{"formula": "AlAu5Li", "sg": "P4/mmm", "xc": "PET-OMat-S (machine-learned potential)", "remark": "without LO-TO splitting", "ω_max(Γ) [cm⁻¹]": 298}
{"formula": "AuAg2Zr", "sg": "I4/mmm", "xc": "hybrid DFT (HSE06)", "remark": "without LO-TO splitting", "ω_max(Γ) [cm⁻¹]": 190}
{"formula": "In2NaI3", "sg": "Immm", "case": "(010)-plane biaxial strain: -4.5%, cell clamped out of plane", "xc": "DFT (r2SCAN)", "remark": "without LO-TO splitting", "ω_max(Γ) [cm⁻¹]": 169}
{"formula": "SnZnCu2S2Te2", "sg": "Fmm2", "case": "P = 8 GPa", "xc": "PET-OMat-S (machine-learned potential)", "remark": "without LO-TO splitting", "ω_max(Γ) [cm⁻¹]": 323}